DFT results

* Cu₂Ni₅Sb [I4/mmm, #139]: r²SCAN mean Bader basin volume (Ni) 11.2 Å³, mean Bader basin volume (Cu) 11.0 Å³, mean Bader basin volume (Sb) 15.8 Å³
* Ga₄CuRu₃ [Pmmm, #47]: r²SCAN nearest neighbours (Ru–Ga) 2.49 Å, nearest neighbours (Cu–Ga) 2.57 Å
* Pd4AuZn3 [P4/mmm]: r²SCAN unscreened plasma energy of free electrons 6.20 eV, least unscreened plasma energy over polarisations 5.55 eV, plasmonic quality −ε1/ε2 at 633 nm 0.36, sunlight absorbed by an opaque piece 35 %, daylight through a 10 nm film 29 %, width of hyperbolic range 0.00 eV
* BiCaCsCl₆ [P312, #149]: r2SCAN+rVV10 nearest neighbours (Bi–Cl) 2.72 Å, nearest neighbours (Ca–Cl) 2.73 Å, nearest neighbours (Cs–Cl) 3.43 Å
* In₃Ag₁₂Cu [P4/mmm, #123]: r²SCAN states at the Fermi level 0.26 per eV per atom
* CrTl₂K₂Cl₆ [C2/m, #12]: r2SCAN+U+rVV10 site moments (Cr) 3.48 μB
* PdPbCl₄ [I4̄m2, #119]: r2SCAN shifted to the HSE06 gap + SOC refractive index at long wavelengths 2.09, electronic permittivity 4.37, refractive index at 589 nm 2.19, birefringence at long wavelengths 0.204, birefringence at 589 nm 0.223, onset of direct absorption at 1 per μm 2.93 eV
* La5Te6 [C2/m]: r2SCAN+rVV10 elastic constant (C11) 77.8 GPa, elastic constant (C12) 21.8 GPa, elastic constant (C13) 36.2 GPa, elastic constant (C22) 77.0 GPa, elastic constant (C23) 35.8 GPa, elastic constant (C33) 63.3 GPa
* Na2SnGe2O6(OH)2 [P-1]: r²SCAN electrons per atom (filled shells, Ge 4p) 1.0, band centre from the valence band top (filled shells, Ge 4p) -3.88 eV, electrons per atom (filled shells, O 2p) 5.1, band centre from the valence band top (filled shells, O 2p) -2.08 eV, electrons per atom (filled shells, H 1s) 0.3, band centre from the valence band top (filled shells, H 1s) -4.82 eV
* Na3LaU2N6 [C2/m]: r2SCAN + SOC valence spin splitting 0.00 meV, valence spin splitting coefficient α 0.00 eV Å, conduction spin splitting 0.00 meV, conduction spin splitting coefficient α 0.00 eV Å
* Pd₄TaTi [P4/mmm, #123]: r²SCAN reflectance (450 nm) 53 %, reflectance (550 nm) 50 %, reflectance (633 nm) 47 %, reflectance (650 nm) 47 %
* K₂(H₆TeO₆)(NO₃)₂·2H₂O [P2₁/c, #14]: HSE calculated band gap 5.30 eV
* WCsSbO₆ [Ima2, #46]: r²SCAN formation energy -2.11 eV/atom
* YTl₅F₈ [I4̄, #82]: r²SCAN mean electron effective mass 2.30 m_e
* Ga₆Ag [P4/mmm, #123]: r²SCAN permittivity at 633 nm (ε1) -39, permittivity at 633 nm (ε2) 44
* Zr2AuZn2 [P4/mbm]: r²SCAN nearest neighbours (Zn–Zn) 2.46 Å, nearest neighbours (Au–Zn) 2.63 Å, nearest neighbours (Zr–Zn) 2.76 Å